Simulation summary

r2SCAN+rVV10 gives cesium lead iodide (CsPbI$_3$) (space group No. 123) a mass density of 5.31 g/cm3, an energy relative to competing phases of 81 meV atom⁻¹ and a crystal binding energy relative to isolated atoms of 2.76 eV/atom.

r2SCAN+rVV10 gives Li$_3$Pd$_8$Pb$_5$ (space group No. 221) a net spin moment of 0.00 μB/atom.